Simulation summary

CuRhO2 (P63/mmc) was studied in r²SCAN+U, where its density equals 7.02 g/cm³ and its energy above competing phases equals -49 meV/atom.